DFT results

| Formula | Space group | System | Theory | Remark | Specific surface energy [J m⁻²] |
|---|---|---|---|---|---|
| Au4HfMg3 | #123 | (110) slab, d_slab = 11.4 Å | MS-PBEl | doubtful: it includes the strain energy of another functional's geometry | 1.08 |